Computed values

Formula; Functional; Result
Se migration along the Si⁰-Si²⁺-O path at the Si(001)/SiO2 interface under -1.5% strain (model B, entry 21, Si-Si bond length 2.35 Å, Si-O-Si bond angle 142°); r²SCAN (CP2K, on a learned potential's structure); "energy change in the hop 2.56 eV; migration barrier 3.56 eV"
Σ13(320) grain boundary in molybdenum with sulfur replacing the host atoms at the expanded site and the compressed site; PET-MAD (a learned potential); "segregation energy per defect -1.76 eV; excess volume 0.927 Å"
B hopping along Si³⁺-O-C(for Si³⁺) at a Si(110)/SiO2 interface, model E (across 21: Si-O-Si 139°) with charge +1; r²SCAN (VASP, on a learned potential's structure, mesh: 2); "formation energy relative to the atom in crystalline Si and a host with the same charge 1.02 eV; energy change in the hop -2.16 eV"
Sb-on-Si defect in atomic layer 1 (site 1, next to 4 Si atoms) of the Si/amorphous Ti0.50Si0.50 junction, sample 20; PET-MAD (a learned potential, unrelaxed); segregation energy from the bulk -0.276 eV